Simulation summary

RPBE//rev-vdW-DF2 run on NH₂NH on Ru(101̄5) with 1.2 dmpd nm⁻² preadsorbed, 1.69 nm² cell, dmpd: 2,4-dimethylpentadienyl (remark: the same calculation in rev-vdW-DF2 missed its lab check on clean surfaces; the clean surface was searched harder than the layer; the clean surface's cell may differ in width) finished: change in adsorption energy from the clean surface (positive if weaker) = 0.29 eV
r²SCAN+rVV10//rev-vdW-DF2 run on adsorbed SiH(CH₃)₃ on Ir(111) with preadsorbed Cl at 7.8 atoms/nm², in-plane cell area 1.03 nm² (remark: the same calculation in rev-vdW-DF2 missed its lab check on clean surfaces; it may split as it lands; the search may have missed a lower arrangement of the layer) finished: change in adsorption energy from the clean surface (positive if weaker) = 0.20 eV
rev-vdW-DF2 run on adsorbed MoCl₅ on Mo(321) with preadsorbed Al at 5.4 atoms/nm², in-plane cell area 1.11 nm² (remark: this method missed its lab check on clean surfaces; it may split as it lands; an adsorbed state may be short-lived; the clean surface was searched harder than the layer) finished: change in adsorption energy from the clean surface (positive if weaker) = 2.09 eV
r²SCAN+rVV10//rev-vdW-DF2 run on CH3CH2I adsorbed on Rh(111) precovered with 1.9 (EtCp) per nm², 1.57 nm² cell (remark: the same calculation in rev-vdW-DF2 missed its lab check on clean surfaces; the slab's lower magnetic state isn't used; the clean surface's cell may differ in width) finished: change in adsorption energy from the clean surface (positive if weaker) = 0.29 eV
rev-vdW-DF2 run on TiI₄ adsorbed on the Al-terminated (110) face of Al₃Ti after preadsorption of 3.6 CH₃CH(CH₂)CH₃ species per nm², in-plane cell area 1.4 nm² (remark: this method missed its lab check on clean surfaces; it may split as it lands; it binds differently on the clean surface) finished: change in adsorption energy from the clean surface (positive if weaker) = 1.64 eV
rev-vdW-DF2 run on Al(CH₃)₂Cl adsorbate on Al-terminated Al₃Ta(110) bearing 5.7 I atoms nm⁻², in-plane cell area 1.4 nm² (remark: this method missed its lab check on clean surfaces; it binds differently on the clean surface) finished: change in adsorption energy from the clean surface (positive if weaker) = 0.50 eV
optB88-vdW//rev-vdW-DF2 run on SiCl₄/CoSi₂(111) (Si-terminated) with 3.4 EtCp/nm² preadsorbed, in-plane cell area 1.49 nm² (remark: the same calculation in rev-vdW-DF2 missed its lab check on clean surfaces; the layer has a lower arrangement that the search missed; the clean surface's cell may differ in width) finished: change in adsorption energy from the clean surface (positive if weaker) = -0.03 eV
rev-vdW-DF2 run on SiH2I2 adsorbed on Ni-terminated δ-Ni2Si(100) (axes b < a < c) precovered with 5.7 Cl per nm², 1.05 nm² cell (remark: this method missed its lab check on clean surfaces; an adsorbed state may be short-lived; it may split as it lands; an adsorbate has partly split) finished: change in adsorption energy from the clean surface (positive if weaker) = 1.19 eV
optB88-vdW//rev-vdW-DF2 run on CH₃ on Co/Si-terminated CoSi(100) with 0.6 iPr-dad nm⁻² preadsorbed, 1.56 nm² cell, iPr-dad: 1,4-diisopropyl-1,4-diazabutadiene (remark: the same calculation in rev-vdW-DF2 missed its lab check on clean surfaces; the clean surface's cell may differ in width) finished: change in adsorption energy from the clean surface (positive if weaker) = -0.03 eV
rev-vdW-DF2 run on CH3 adsorbed on Al-terminated RuAl(100) precovered with 2.5 acac per nm², 1.61 nm² cell, acac: acetylacetonate (remark: this method missed its lab check on clean surfaces; the clean surface's cell may differ in width) finished: change in adsorption energy from the clean surface (positive if weaker) = 0.04 eV
optB88-vdW//rev-vdW-DF2 run on Al(CH₃)₃* on Al/Ni-terminated NiAl(110) with 3.0 EtCp/nm², in-plane cell area 1.64 nm² (remark: the same calculation in rev-vdW-DF2 missed its lab check on clean surfaces; it may split as it lands; the clean surface's cell may differ in width; it binds differently on the clean surface) finished: change in adsorption energy from the clean surface (positive if weaker) = -0.01 eV
r²SCAN+rVV10//rev-vdW-DF2 run on Ni(dmap) adsorbed on Ni/Si-terminated NiSi(111) precovered with 13.0 Si per nm², 1.54 nm² cell, dmap: 1-dimethylamino-2-propoxide (remark: the same calculation in rev-vdW-DF2 missed its lab check on clean surfaces; the surface itself rearranges; the search may have missed a lower arrangement of the layer; the clean surface's cell may differ in width) finished: change in adsorption energy from the clean surface (positive if weaker) = 0.19 eV